Formula & Space group & System & Functional & Remark & Result \\
\hline
gaseous MoMeF3 & - & name: trifluoro(methyl)molybdenum & r2SCAN-D4//ωB97X-D3(BJ) & not checked against measurements & vertical ionization potential 8.85 eV; adiabatic ionization energy 8.52 eV; vertical electron affinity 0.11 eV; adiabatic electron affinity 1.15 eV; anion vertical electron detachment energy (VEDE) 2.09 eV \\
missing O atom near the interface of amorphous Al$_2$O$_3$ with amorphous InGaZnO$_4$ & - & distance to interface 2 = 0.7 Å, in a-InGaZnO$_4$, neighbors 1 × Al, 1 × Ga, 1 × In, E$_F$ − E$_{VBM}$(a-InGaZnO$_4$) = 0, μ from the O$_2$ molecule & HSE & one site in one model; not checked against measurements & formation energy of the defect with charge q = +1 2.90 eV; formation energy of the defect with charge q = 0 4.74 eV \\
H-loss step HfHN(a) → HfN(a) + H(a) on the Hf/N-terminated HfN(100) slab & - & - & rev-vdW-DF2 & the program warned about an electronic state & hafnium-hydrogen distance in the activated complex (bond being broken) 3.50 Å; ν$_{imag}$ of the transition state (magnitude, slab frozen) 238 cm⁻¹; Bader charge on the adsorbate in the transition state (net) -0.97 e; ZPE correction to E$_a$,fwd -0.05 eV \\
the gas-phase dissociation GaH(NMe2)2 → GaH(NMe2) + NMe2 & - & - & B2GP-PLYP-D3(BJ)//ωB97X-D3(BJ) & not checked against measurements & ΔE$_{diss}$(0 K) 3.25 eV \\
diamond cubic Si & Fd-3m & interstitial Hf, charge +2, spin 1, about C3v symmetry, nucleus: Si with 4 Si at 2.35 to 2.36 Å, 4.53 Å from the atom with the most spin, mean of 6 alike & HSE & the ground state is unsure & Voronoi spin population of the atom 0.010 electrons; local s-channel spin population (PAW-sphere projection) 0.002 electrons; d-projected spin magnetization within the atom's PAW sphere 0.001 electrons \\
clean TiN(100) surface & - & C atom (bonded to 3 H and C; one of 2 alike) of intact adsorbed 3-hexyne, adsorbate coverage of 0.86 per nm² & r2SCAN on r2SCAN+rVV10 geometries & a bond of the surface opens; the hole is probably overscreened in this small cell & q$_{Bader}$(C) with the core hole (hole charge included) -1.10 e; increase in the adsorbate's Bader electron population with the core hole (an overestimate of the charge transfer) 0.55 \\
nickel disilicide & Fm-3m & (111) slab, outer planes as cut: Ni/Si/Si/Ni at depths of 0.0/0.8/2.4/3.1 Å & r2SCAN+rVV10//rev-vdW-DF2 & not checked against measurements & E$_{surf}$ (at mid-range chemical potentials) 2.34 J/m² \\
gas-phase dissociation Nb(NEt2)2 → Nb(NEt2) + NEt2 & - & - & r2SCAN-D4//ωB97X-D3(BJ) & not checked against measurements & ΔE$_{diss}$(0 K) 3.46 eV \\
gas-phase dissociative ionization e⁻ + RuMe(CO)2 → Ru(CO)2 + CH3⁺ + 2 e⁻ & - & - & r2SCAN-D4//ωB97X-D3(BJ) & not checked against measurements & 0 K thermochemical threshold energy 12.30 eV \\
α-silicon nitride & - & interstitial Ar & r2SCAN with HSE06 band edges & the carriers may be the host's own; a lower state may be missing; a charge may not be stable; the host's gap may be too narrow & ε(0/2−) − E$_v$ 5.67 eV; E$_c$ − ε(0/2−) 0.46 eV \\
bare Ru(0001) slab & - & surface Ru atom (bonded to 9 Ru, and to Ta of the adsorbate; level with the adsorbate-free surface's top heavy atom) beside intact adsorbed Ta(NMe2)5, adsorbate coverage of 0.99 per nm² & r2SCAN+rVV10 & at best metastable, as a reacted form is lower & shortest Ru–Ru bond length 2.58 Å; longest Ru–Ru bond length 2.77 Å; surface–adsorbate Ru–Ta bond length 2.73 Å \\
NbOI$_2$-type NbOCl$_2$ monolayer & - & uniform polarization reversal at fixed lattice & r2SCAN+rVV10 & not checked against measurements & switching barrier 20.62 meV per 8-atom cell \\
hydroxylated (0001) surface of α-Al$_2$O$_3$ with a bridging OH density of 15.3 nm⁻² & - & surface O atom (bonded to H and 2 Al, and to B of the adsorbate; donating 2 H bonds to O; 0.2 Å above the adsorbate-free surface's top heavy atom) beside intact adsorbed BF3, adsorbate coverage of 0.73 per nm² & r2SCAN on r2SCAN+rVV10 geometries & - & initial-state Bader charge of O (no core hole) -1.55 e; q$_{Bader}$(O) with the core hole (hole charge included) -0.95 e \\
SiMe3Cl adsorbed on aminated monoclinic HfO2(001), with 3.8 bridging NH2 and 3.8 bridging OH per nm² & - & coverage 0.95 per nm², reacted: split into SiC3H9 (on N) and Cl (on Hf), 1 Si-Cl bond opened & RPBE-D3//r2SCAN+rVV10 & not checked against measurements; the surface is metastable, as it has a lower form; other products may be lower & reactive adsorption energy E$_{ads}$ vs. gas-phase adsorbate (more negative = stronger binding) -0.97 eV \\
HCHO(ads) → CH$_2$(ads) + O(ads) on the Rh(111) surface & - & - & RPBE//rev-vdW-DF2 & not checked against measurements & reaction energy at infinite separation of the adsorbed species -0.23 eV \\
aqueous-phase Si–F bond scission in SiH$_3$-F by water (aided by HF) & - & plus 3 explicit H2O, etchant conc. 1 M, proceeding associatively & LC-ωPBE-D3(BJ)/SMD//B3LYP-D4 & this method missed its lab check; the change with temperature is unreliable & base-10 logarithm of the per-bond Eyring rate in s⁻¹ at 80 °C and an etchant concentration of 1 mol L⁻¹ 2.7 \\